First-principles data

ScLiSeTe (space group R3m) / GGA-PBEsol / hole effective mass (harmonic mean over directions) 0.304 m_0 / G_VRH 28.22 GPa / E_VRH 69.81 GPa / elastic stiffness c11 95.68 GPa / elastic stiffness c12 24.68 GPa
Ca3La3AsP2S3 (space group Cm) / PET-MAD-S 1.6 (machine-learned potential) / bulk modulus 56 GPa
RhAsS (space group P213) / HSE / calculated E_gap 1.93 eV; vs measured: RhAsS (phase not stated): band gap 1.2 eV
Al6Zn2Au (space group P-62m) / r²SCAN / phonon-limited basal-plane resistivity at 300 K 18.38 μΩ·cm / ρ_ph(300 K) along c 11.06 μΩ·cm / electron-phonon coupling constant λ 0.619 / electron MFP at 300 K 8.403 nm
Ga2PdPtZr2 (space group P-6m2) / r²SCAN / bulk modulus 149 GPa
BiSr2SbO6 (space group R-3) / SevenNet-0 (machine-learned potential) / bulk modulus 117 GPa
ZrTiMnPd (space group P4mm) / BEEF-vdW / cell volume per atom 16.1 Å³/atom
La2KCsO4 (space group P-6m2) / GGA-PBEsol / lowest zone-center optical phonon frequency (negative if imaginary) 34.19 cm^-1 / direction-averaged optical dielectric constant 3.990 / orientation-averaged phonon thermal conductivity at 300 K 3.852 W/(m·K) / phonon thermal conductivity κ_ph in the plane normal to c at 300 K 4.805 W/(m·K) / c-axis lattice thermal conductivity at 300 K 1.946 W/(m·K) / average κ_L at 300 K (isotopically pure) 3.859 W/(m·K)
Ni3RuSi2 (space group P4mm) / HSE / average DOS within approximately ±0.2 eV of the Fermi level 0.235 states/eV per atom
ZnCd5S5Te (space group Cm) / GGA-PBEsol / cell volume per atom 22.8 Å³/atom
Cd5S2Te3 (space group I-4m2) / WC (remark: without LO-TO splitting) / maximum zone-center phonon frequency (no LO-TO splitting) 282 cm^-1
Cs3Li2Br5 (space group Imm2) / HSE / calculated lowest direct bandgap 5.350 eV